Calculated properties

[BEEF-vdW] Ti₄NiZn (space group P4/mmm, no. 123): DOS within ~0.4 eV of EF = 0.898 states/eV per atom
[DFT-PBEsol] AgZn₂Al₃ (space group P2/m, no. 10): DOS within ~0.4 eV of EF = 0.314 states/eV per atom, maximum phonon frequency at Γ (simulation cell) = 312.1 cm⁻¹
[DFT-PBEsol] NaLaVO₄ (space group P4/nmm, no. 129), -1.5% uniaxial strain parallel to [001] (remark: not the ground state): DOS within ~0.4 eV of EF = 0.464 states/eV per atom, DOS spin polarization near EF = 66.22 %, largest local spin magnetic moment μ_spin = 0.553 μB, strain energy = 0.743 meV atom⁻¹, σ (uniaxial, tension positive) = -1.325 GPa
[HISS] TaNbAu₃ (space group Cmcm, no. 63): DOS within ~0.4 eV of EF = 0.479 states/eV per atom, ΔH_mix relative to Nb₂Au₃ (I4/mmm) and Ta₂Au₃ (I4/mmm) = -7.502 meV atom⁻¹
[TM] NbC (space group P-62m): DOS within ~0.4 eV of EF = 0.607 states/eV per atom
[DFT-HSE06] Zr₃AlC₂ MAX phase: DOS within ~0.4 eV of EF = 0.218 states/eV per atom
[DFT-HSE06] AgNiAu₃Sn (space group R3m, no. 160): DOS within ~0.4 eV of EF = 0.360 states/eV per atom, maximum phonon frequency at Γ (simulation cell) = 254.0 cm⁻¹
[DFT-PBEsol] Mg2HfIn (space group C2/m): DOS within ~0.4 eV of EF = 0.437 states/eV per atom
[r2SCAN-L] MoPt₃Zn₂ (space group P4/mmm, no. 123): DOS within ~0.4 eV of EF = 0.466 states/eV per atom
[DFT-PBEsol] AgSn₂ (space group I4/mcm, no. 140): DOS within ~0.4 eV of EF = 0.403 states/eV per atom
[r2SCAN+SOC] Al₃GaN₂AsP (space group Cm, no. 8): DOS within ~0.4 eV of EF = 0.129 states/eV per atom
[BEEF-vdW] La₄SnPb₃O₄ (space group I4mm, no. 107) (remark: doubtful): DOS within ~0.4 eV of EF = 0.317 states/eV per atom
[DFT-r2SCAN] BaZn3Ga (space group I4mm): DOS within ~0.4 eV of EF = 0.524 states/eV per atom
[DFT-PBEsol] Cu₃SbTeS₃ (space group R3m, no. 160): DOS within ~0.4 eV of EF = 0.458 states/eV per atom, G_Hill = 16.66 GPa, Young's modulus E in the Hill approximation = 46.18 GPa, maximum phonon frequency at Γ (simulation cell) = 291.8 cm⁻¹, ΔH_mix relative to Cu₃SbS₄ (P-43m) and Cu₃SbTe₄ (P-43m) = 32.83 meV atom⁻¹, Poisson's ratio from the Hill-averaged bulk and shear moduli = 0.386
[DFT-r2SCAN] MnGe₄ (space group Im-3m, no. 229): DOS within ~0.4 eV of EF = 0.455 states/eV per atom, DOS spin polarization near EF = 13.45 %, maximum phonon frequency at Γ (simulation cell) = 303.7 cm⁻¹, largest local spin magnetic moment μ_spin = 3.225 μB
[BLYP] TiIrRh₂ (space group P4/mmm, no. 123): DOS within ~0.4 eV of EF = 0.839 states/eV per atom
[OFR2] MnCuPtAu (space group Pmmm, no. 47), fixed MnIrPtAu cell: DOS within ~0.4 eV of EF = 0.307 states/eV per atom, largest local spin magnetic moment μ_spin = 4.079 μB
[DFT (LDA)] Zr4PdAg (space group P4/mmm): DOS within ~0.4 eV of EF = 0.671 states/eV per atom
[WC] VTaO₄ (space group I4₁md, no. 109): DOS within ~0.4 eV of EF = 0.383 states/eV per atom, DOS spin polarization near EF = 99.02 %, largest local spin magnetic moment μ_spin = 1.646 μB
[r2SCAN+rVV10] iron platinum (space group Pmma, no. 51): DOS within ~0.4 eV of EF = 0.700 states/eV per atom, largest local spin magnetic moment μ_spin = 3.236 μB; vs experiment: FePt (CuAuI type, P4/mmm): ordered moment = 2.8 μB (for Fe, 300 K, ordered, moment parallel to c, neutron diffraction)
[DFT-PBEsol] ZnYAl₄ (space group P-3m1, no. 164), fixed MgYAl₄ cell: DOS within ~0.4 eV of EF = 0.474 states/eV per atom
[DFT-r2SCAN] ZrSc (space group Pmma, no. 51), (3,3) superlattice: DOS within ~0.4 eV of EF = 1.227 states/eV per atom
[r2SCAN+rVV10] spinel MgTi₂O₄: DOS within ~0.4 eV of EF = 0.588 states/eV per atom
[r2SCAN+SOC] BaSr₃In₄N₄ (space group I4mm, no. 107): DOS within ~0.4 eV of EF = 0.185 states/eV per atom, ΔH_mix relative to SrInN (P4/nmm) and BaInN (P4/nmm) = 16.51 meV atom⁻¹